Calculated properties

Q: What does HSE06 hybrid DFT give for Cu8Mg3Zn (space group Cm, #8)?
A: The DOS within ~0.4 eV of E_F is 0.291 states/eV per atom.